Simulation summary

Crystal, Space group, Theory, Remark, E_form [eV per atom]
Mn-Au-Zn compound MnAu6Zn, C2/m, DFT-LDA, doubtful: it includes the strain energy of another functional's geometry, 0.0
MgBeZn2Se4 (magnesium beryllium zinc selenide), I-42m, r2SCAN meta-GGA, -, -1.0
LaFeNb2O7Cl, P4/mmm, r2SCAN meta-GGA, -, -2.8
ScYO3 (scandium yttrium oxide), R-3, SCAN, doubtful: it includes the strain energy of another functional's geometry, -3.9